compound  case  theory  effective coordination number of Cl  mean bond length of Cl [Å]
m-ZrO2 (space group P21/c) with substitutional Al at 6.25% of cation sites and Cl at 3.12% of anion sites  σ = 0, single SQS configuration, Zr30Al2O62Cl2  r2SCAN+rVV10  2.8  2.407